Computed values

Calculations on Si at the Ge position (site 3 of 5) in Ge7Ti4Zn (I-4m2) (14.3% Si doping) with MN12-L yield an electronic density of states near the Fermi level (within about 0.4 eV) of 0.376 states/eV per atom.